Computed values

| Compound | Space group | Method | Result |
|---|---|---|---|
| NaAcP2S6 | P-1 | r2SCAN shifted to the HSE06 gap | index of refraction at 589 nm along a principal axis tilted 48° from b 2.19; n(589 nm) at 40° from the a axis 2.26; principal index of refraction at λ = 589 nm with vibration direction 35° from c 2.36 |
| WK3F8 | Cmc21, no. 36 | r2SCAN+U shifted to the HSE06 gap | real part of the refractive index for E ∥ a at 589 nm 1.54; refractive index at 589 nm for light polarized along b 1.54; refractive index n in the crystallographic c direction at λ = 589 nm 1.55 |